DFT results

PBE0-D3(BJ)/SMD//B3LYP-D4 predicts that the reaction of H3PO4 with the hafnium silicate model compound Hf(OSiH3)2(OH)-OSiH3 to break the Hf–O bond under aqueous conditions (3 additional explicit waters, etchant concentration 1 mol/L, via initial coordination of the entering group to the metal) (remark: this method missed its lab check; includes the metal's uptake of water; the metal may hold too few waters; forms with a further bridge, which can be much lower, were left out) has a relative Gibbs energy of the pre-reactive complex (25 °C, separated reactants as zero) of -52.9 kJ mol⁻¹, a ΔG_TS1 relative to the sum of the isolated reactants (Hf–O bond making, T = 25 °C) of -7.6 kJ mol⁻¹, a relative Gibbs energy of intermediate 1 (bond intact, new group other than H2O on the metal center, 25 °C, separated reactants = 0) of -77.8 kJ mol⁻¹, a Gibbs energy ΔG at 25 °C of transition state 2 (2 hydrogen transfers) referenced to infinitely separated reactants of -56.0 kJ mol⁻¹, a ΔG(IM2) relative to isolated reactants (bond unbroken, new metal-bound group other than H₂O, T = 25 °C) of -60.0 kJ mol⁻¹ and a free energy of the third transition state (Hf-O bond breaking) with respect to the isolated reactants at 25 °C of -16.4 kJ mol⁻¹.
harmonic transition-state theory on RPBE//rev-vdW-DF2 gives the Si2Cl6* → 2SiCl3* step on Si-terminated CoSi2(111) + 5.4 Co/nm² (1.12 nm² surface supercell) (remark: the path may rise further; only an estimate, as no saddle converged; may be too fast, as any rise to the separated fragments isn't counted) a log10 γ at 300 °C, γ = reaction probability per gas-surface collision of -9.5.
hybrid DFT (HSE06) gives tetragonal ZrO2 (P42/nmc) in which aluminum takes 12.5% of the metal sites by successively filling neighboring metal planes normal to the polar phase's c axis and is compensated by vacancies at 3.12% of the oxygen positions (unstrained Zr28Al4O62 supercell) (remark: not checked against measurements; the tetragonal cell is distorted, and is tetragonal only on average) a computed band gap (counting any defect levels) of 5.65 eV.
PBEsol on HSE06 geometries gives a Ge–Ca defect pair (Ge_Al–Ca_Al) in α-Al2O3 (charge +1, spin 1/2, about C1 symmetry, nucleus: O with 3 Al at 1.86 to 1.94 Å, 1 O at 2.12 Å and 1 Ca at 2.14 Å, 2.12 Å from the atom with the most spin) a ¹⁷O hyperfine coupling (A_xx + A_yy + A_zz)/3 of -47.3 MHz, a ¹⁷O anisotropic hfi parameter (A∥ − a)/2 of -59.2 MHz, a ¹⁷O quadrupole coupling constant of -4.84 MHz and a net spin within the atom's Voronoi cell of 0.366 electrons.
RPBE//rev-vdW-DF2 predicts that the reaction CH3OH* → CH2OH* + H* on Ru(0001) precovered with 2.9 CH2CHCH2 per nm² (1.02 nm² cell) (remark: it binds differently on the clean surface) has a transition-state destabilization relative to the clean surface, both energies referenced to the gas (positive = less stable) of 0.61 eV.
rev-vdW-DF2 on r2SCAN+rVV10 geometries predicts that the reaction Si-CH3 + CH3OH → Si-OCH3 + CH4 of one molecule with one Si-CH3 bond in Si22C22O33H66 supercell representing low-k OSG (SiCOH) with one terminal methyl per Si (one bond selected for low E_TS, r = 1.84 Å, θ(Si–C–X) = 111°/111°/112°, nearest neighbors of attacked Si: 3 O and 1 C, of leaving C: 3 H and 1 Si) (remark: the same calculation in r2SCAN+rVV10 missed its lab check on reaction energies; the glass is a bond-switching model) has a reaction energy E_rxn (w.r.t. the isolated molecule and bare glass, by-product outgassed, negative if downhill) of -1.12 eV.
HSE06 on r2SCAN geometries predicts that an O atom (bonded to 4 Zn; 3.96 Å from the defect) at an O vacancy (charge +2; the missing O was bonded to 4 Zn; nearest metals Zn at 1.8 Å, Zn at 2.1 Å, Zn at 2.4 Å, Zn at 2.5 Å and Ga at 3.0 Å) in a-GaZnO (Ga:Zn = 1:1) (remark: such values missed their lab check; a learned potential made the glass) has a ¹⁷O QCC (C_Q) of 3.22 MHz.
DFT (r2SCAN) predicts that interstitial Pd in RuSi (Pm-3m) (remark: not checked against measurements; it pushes an atom of Si off its site) has an E_sol(Pd) vs. bulk Pd of 7.53 eV.
PBEsol ΔSCF on r2SCAN+rVV10 geometries predicts that a surface Ti atom (bonded to 5 N, and to C of the adsorbate; 0.1 Å above the adsorbate-free surface's top heavy atom; one of 2 alike) beside intact adsorbed C2H2 on bare TiN(100) surface (θ = 0.86 nm⁻²) (remark: its lab check passed, but had no case like this; its calibration, in a metal, may not carry over) has a Ti 2p3/2 binding energy (referenced to the Fermi level, calibrated to one measured line) of 454.90 eV.
r2SCAN+rVV10 gives the reaction P-O + HCl → P-Cl + H-O of one molecule with one P-O bond in borophosphosilicate glass with three B and two P to 14 Si (modelled as Si28B6P4O75) (at one 1.57 Å bond picked for a low transition state, with the attacked P bonded to 4 O, and the leaving O to 1 P and 1 Si at an angle of 151° to the bond) (remark: not checked against measurements; the glass is a bond-switching model) a ΔE(free molecule + empty glass → pre-reaction complex) of -0.51 eV.
PBE0-D3(BJ)//ωB97X-D3(BJ) gives the WO(CH3O)2F2···CH3OH precursor complex on the gas-phase protolysis pathway to WO(CH3O)3F + HF (2S+1 = 1) (remark: not checked against measurements) a ΔH_298 with respect to the isolated reactants of -61.7 kJ mol⁻¹.
DFT (r2SCAN) gives Se-doped InAlP2 (P4̅m2), 1.56% Se_P, 3.4×10²⁰ cm⁻³ (atomically ordered alloy, neutral dopants on a regular lattice, r2SCAN cell of the dopant-free crystal, SOC off) (remark: not checked against measurements) a number of conduction electrons per impurity atom of 1.